Simulation summary

## Ga<sub>5</sub>IrNb (P4/mmm, no. 123), at p = 15 GPa
DFT (LDA) results
cell volume per atom: 15 Å³/atom

## Au<sub>4</sub>Pd<sub>4</sub>Zr (I4/mmm, no. 139)
EAM (force field) results
cell volume per atom: 17 Å³/atom

## D019 Ti3Sn (P63/mmc)
DFT-r2SCAN results
cell volume per atom: 18 Å³/atom

## CoO<sub>10</sub>Si<sub>4</sub> (P4/ncc, no. 130)
PET-OMat-S+D3(BJ) (machine-learned potential) results
cell volume per atom: 13 Å³/atom